Computed values

1. Ba3ZnGa (Cmcm): r2SCAN+rVV10 electrons per atom (filled shells, Ga 4p) 3.3, band centre from the Fermi level (filled shells, Ga 4p) -0.85 eV
2. C₁₅HF₁₁N₂O₂ (Cmc2₁, #36): r2SCAN+rVV10 electrons per atom (filled shells, C 2p) 2.2, band centre from the valence band top (filled shells, C 2p) -5.84 eV, electrons per atom (filled shells, H 1s) 0.6, band centre from the valence band top (filled shells, H 1s) -5.68 eV, electrons per atom (filled shells, O 2p) 4.6, band centre from the valence band top (filled shells, O 2p) -3.23 eV
3. Y4CoZn (C2/c): r2SCAN electrons per atom (filled shells, Y 4d) 2.2, band centre from the Fermi level (filled shells, Y 4d) -1.40 eV, electrons per atom (filled shells, Co 3d) 7.9, band centre from the Fermi level (filled shells, Co 3d) -1.95 eV, electrons per atom (filled shells, Zn 3d) 9.9, band centre from the Fermi level (filled shells, Zn 3d) -7.15 eV
4. V₂CdCeO₈ (I4̄m2, #119): r2SCAN electrons per atom (filled shells, V 3d) 2.9, band centre from the valence band top (filled shells, V 3d) -2.88 eV, electrons per atom (filled shells, O 2p) 4.8, band centre from the valence band top (filled shells, O 2p) -1.86 eV
5. VTiCAs (P3̄m1, #164): r2SCAN electrons per atom (filled shells, As 4s) 1.6, band centre from the Fermi level (filled shells, As 4s) -11.70 eV, electrons per atom (filled shells, As 4p) 3.7, band centre from the Fermi level (filled shells, As 4p) -3.90 eV
6. ordered LaGe₀.₂₅Si₀.₇₅ (Cm, #8): r2SCAN electrons per atom (filled shells, La 5d) 2.2, band centre from the Fermi level (filled shells, La 5d) -1.93 eV, electrons per atom (filled shells, La 4f) 0.1, band centre from the Fermi level (filled shells, La 4f) -1.54 eV, electrons per atom (filled shells, Ge 4s) 1.3, band centre from the Fermi level (filled shells, Ge 4s) -8.45 eV
7. InAu₅La (I4̄m2, #119): r2SCAN electrons per atom (filled shells, In 5s) 1.3, band centre from the Fermi level (filled shells, In 5s) -6.32 eV, electrons per atom (filled shells, In 5p) 2.4, band centre from the Fermi level (filled shells, In 5p) -3.99 eV
8. KRbP₃ (Fmmm, #69): r2SCAN+rVV10 electrons per atom (filled shells, Rb 4p) 6.0, band centre from the valence band top (filled shells, Rb 4p) -12.18 eV, electrons per atom (filled shells, K 3p) 6.0, band centre from the valence band top (filled shells, K 3p) -14.69 eV, electrons per atom (filled shells, P 3p) 3.8, band centre from the valence band top (filled shells, P 3p) -3.55 eV
9. InPtTm (P6̄2m, #189): r2SCAN electrons per atom (filled shells, In 5p) 2.3, band centre from the Fermi level (filled shells, In 5p) -2.90 eV
10. BiKTe₂O₈ (C2/c, #15): r2SCAN electrons per atom (filled shells, Te 5s) 0.7, band centre from the valence band top (filled shells, Te 5s) -10.00 eV, electrons per atom (filled shells, Te 5p) 1.3, band centre from the valence band top (filled shells, Te 5p) -5.73 eV, electrons per atom (filled shells, O 2p) 5.0, band centre from the valence band top (filled shells, O 2p) -2.63 eV
11. Zn₄CuY₅ (P4/mmm, #123): r2SCAN electrons per atom (filled shells, Y 4d) 2.5, band centre from the Fermi level (filled shells, Y 4d) -1.80 eV, electrons per atom (filled shells, Cu 3d) 9.7, band centre from the Fermi level (filled shells, Cu 3d) -3.14 eV, electrons per atom (filled shells, Zn 3d) 9.9, band centre from the Fermi level (filled shells, Zn 3d) -7.21 eV
12. K2BaCdBi2 (Pmc21): r2SCAN+rVV10 electrons per atom (filled shells, Bi 6s) 1.8, band centre from the valence band top (filled shells, Bi 6s) -10.03 eV, electrons per atom (filled shells, Bi 6p) 4.7, band centre from the valence band top (filled shells, Bi 6p) -1.25 eV
13. ScCo2GeC (Cmcm): r2SCAN electrons per atom (filled shells, Ge 4p) 3.1, band centre from the Fermi level (filled shells, Ge 4p) -4.03 eV, electrons per atom (filled shells, C 2p) 3.3, band centre from the Fermi level (filled shells, C 2p) -4.54 eV
14. Y3ZnIn3 (C2/m): r2SCAN electrons per atom (filled shells, Y 4d) 2.0, band centre from the Fermi level (filled shells, Y 4d) -1.64 eV, electrons per atom (filled shells, Zn 3d) 9.9, band centre from the Fermi level (filled shells, Zn 3d) -7.45 eV, electrons per atom (filled shells, In 5s) 1.2, band centre from the Fermi level (filled shells, In 5s) -5.80 eV
15. Ag₆SeSF₂ (P1, #1): r2SCAN electrons per atom (filled shells, Ag 4d) 9.8, band centre from the valence band top (filled shells, Ag 4d) -3.36 eV, electrons per atom (filled shells, Se 4p) 4.7, band centre from the valence band top (filled shells, Se 4p) -2.88 eV, electrons per atom (filled shells, S 3p) 4.9, band centre from the valence band top (filled shells, S 3p) -3.22 eV
16. Fe₁₄WGe (Cmmm, #65): r2SCAN electrons per atom (filled shells, Ge 4p) 3.4, band centre from the Fermi level (filled shells, Ge 4p) -4.69 eV